Computed values

Calculations on monoclinic W₄Se₃Te₅ (Pm, monoclinic) (+0.5% biaxial strain in the (001) plane) with optB88-vdW yield a calculated band gap of 0.00 eV.

With r²SCAN, we obtain for SiGe5N8 (Pm) (+1.5% biaxial strain in the (010) plane) (remark: doubtful) a hole mass (harmonic mean over directions) of 3.069 m_e.

Calculations on SnSiO4 (P21) (+1.5% uniaxial strain along [001], other dimensions held) with GGA-PBE yield a calculated band gap of 2.95 eV.

With mBJ, we obtain for Pb3ZrTi2O9 (P4/mmm) a calculated band gap of 2.33 eV.